formula & symmetry & theory & density of states within about 0.4 eV of the Fermi level [states/eV per atom] \\
\hline
ZrPd6Sb & P4/mmm & rev-vdW-DF2 & 0.439 \\